According to PBE+D3(BJ), VSnS₄ in P3̄m1 (uniaxially strained by -2% along [11̄00]) has a largest atomic spin magnetic moment of 1.101 Bohr magnetons, a strain-induced change in total energy of 3.051 meV/atom and a σ_uniaxial (tensile > 0) of -2.461 GPa.
According to rev-vdW-DF2, WMo₂ in Fmmm (-2% (100) biaxial strain) has a density of states N(E) averaged over approximately EF ± 0.2 eV of 0.553 states/eV per atom, a mean carrier speed at the Fermi energy of 7.832 10⁵ m/s, a strain-induced change in total energy of 22.07 meV/atom and a ⟨σ∥⟩ (tension positive) of -11.49 GPa.